First-principles data

Q: What does HSE06 on r²SCAN geometries give for an In atom (bonded to 4 O and 1 H; to 5 O without the defect; 1.87 Å from the defect) at interstitial H (charge -1; as H on metal; nearest metals Ga at 1.6 Å, In at 1.9 Å, Ga at 2.9 Å, Ga at 3.3 Å and In at 3.6 Å) in amorphous In-Ga-O with In:Ga = 1:2 (remark: such values missed their lab check, which had only other elements; a learned potential made the glass; usually not the lowest form at this charge)?
A: The quadrupole coupling C_Q of ¹¹⁵In is 226 MHz.

Task: estimate the HSE06 hybrid DFT result for B on Si's site next to B on Si's site in HfSiO4 (I41/amd) (charge -1, spin 1/2, about C1 symmetry, nucleus: B with 4 O at 1.50 to 1.51 Å, part of the defect, 3.53 Å from the atom with the most spin) (remark: this charge is never the stable one; in a test radical the isotropic part was over 25% off the all-electron value).
Answer: isotropic ¹¹B hyperfine coupling a -0.72 MHz and axial ¹¹B hyperfine coupling b (A∥ = a + 2b) 0.54 MHz

Task: estimate the rev-vdW-DF2//r²SCAN+rVV10 result for W(CO)6 adsorbed on H-terminated 4H-SiC(0001), with one H on each top Si atom (molecularly adsorbed at 1.02 per nm²) (remark: not checked against measurements).
Answer: adsorption energy (negative if bound) -0.27 eV

Q: What does DFT-LDA give for an R-type MoSi2N4 bilayer with AbBcBbA BcCaCcB stacking (with +4% biaxial strain applied, stacking notation starts at the bottom, capitals mark anions) (remark: not checked against measurements)?
A: The interlayer spacing between the facing atomic planes is 2.945 Å, the electrostatic potential step (vacuum above minus below) is 226.1 mV, the interlayer shear mode of rigid layers is 20.2 cm-1, the interlayer breathing mode of rigid layers is 29.9 cm-1 and the mean electrostatic potential at the upper layer's atoms minus the lower's is 221.1 mV.

Task: estimate the r²SCAN+rVV10 with HSE06 band edges result for a B interstitial defect (B_i) in cubic AlSb (remark: a charge may not be stable; a lower state may be missing).
Answer: lowest stable charge -2 e

Task: estimate the HSE06 hybrid DFT result for an Y-on-Al substitution neighboring an Y-on-Al substitution (YAl–YAl) in sapphire (Al2O3) (charge +1, spin 1/2, about C1 symmetry, nucleus: Al with 6 O at 1.82 to 2.01 Å, 2.01 Å from the atom with the most spin).
Answer: quadrupole coupling eQVzz/h of ²⁷Al 6.82 MHz, field-gradient asymmetry η 0.66, net spin on the atom (in its Voronoi cell) 0.002 electrons, net s spin on the atom (in its PAW sphere) -0.001 electrons and net d spin on the atom (in its PAW sphere) 0.002 electrons

Q: What does HSE06 hybrid DFT give for C on N's site next to a vacancy of Al in wurtzite AlN (P63mc) (net spin 1 μB at charge +1 and 0 μB at charge 0, in a metastable form at charge +1) (remark: it has rearranged away from the named sites; one charge is never the lowest (negative U); the same atoms are lower as another defect; such values missed their lab check)?
A: The emission width at 0 K (electron capture at charge +1) is 0.57 eV and the emission width at 0 K (hole capture at charge 0) is 0.47 eV.

Task: estimate the RPBE//rev-vdW-DF2 result for the elementary step SiH3Cl* → SiH2Cl* + H* on NiSi(111) (Ni/Si termination, CH2CHCH2 precoverage 1.7 nm⁻²) (slab cell with a surface area of 1.16 nm²) (remark: the barrier may be too low, as DFT didn't follow the whole path; the reactant is unbound in this method, so this means little).
Answer: activation barrier from the adsorbed reactant 0.03 eV

Task: estimate the HSE06 on r²SCAN geometries result for an O atom (bonded to 1 In, 1 Ga and 1 Zn; 2.32 Å from the defect) at an O vacancy holding one H (charge -1; as H on metal; the missing O was bonded to 1 In, 1 Ga and 1 Zn; nearest metals Zn at 1.7 Å, In at 1.9 Å, Ga at 2.3 Å, Ga at 2.6 Å and Ga at 3.1 Å) in a-InGaZnO4 (remark: such values missed their lab check; a learned potential made the glass; it may ionize in a larger cell; metals trap two of the electrons, and in HSE06 such forms are almost never as stable as charge +1).
Answer: quadrupole coupling C_Q of ¹⁷O 5.77 MHz

Task: estimate the r²SCAN ΔSCF on r²SCAN+rVV10 geometries result for an O atom (in Cl2MoO2; bonded to Mo; accepting an H bond from O) of reacted MoO2Cl2 (split into Cl2MoO (on O) and O (on Si)) on fully OH-functionalized Si(111), one OH per top-layer atom (coverage = 0.87/nm2) (remark: its lab check passed, but had no case like this; an idealized termination; other products may be lower; less sure, as electrons probably drifted into a level that the hole pulls down).
Answer: core-level O 1s binding energy (from the vacuum level of the adsorbate-free surface, calibrated to one measured line) 535.23 eV

Task: estimate the r²SCAN+rVV10 result for the reaction N-H* + Sb(NMe2)3 → N-Sb(NMe2)2* + HNMe2 (first ligand exchange) on β-Si3N4(0001) with 6.0 NH2 and 6.0 NH per nm² (1.50 nm² cell) (remark: not checked against measurements; includes a rearrangement after desorption).
Answer: desorption energy of the gaseous product -0.36 eV

Q: What does PBEsol ΔSCF on r²SCAN+rVV10 geometries give for an O atom (in ClMoO2; bonded to Mo; one of 2 alike) of the adsorbed product of the step MoO2Cl2 → MoO2Cl* + Cl* on bare Au(111) slab (coverage = 0.86/nm2) (remark: not checked against measurements; the real surface's full reconstruction is left out; the product may have lower forms)?
A: The core-level O 1s binding-energy shift (relative to O bonded to Mo in gaseous MoO2Cl2, after adding the adsorbate-free surface's work function) is -3.28 eV.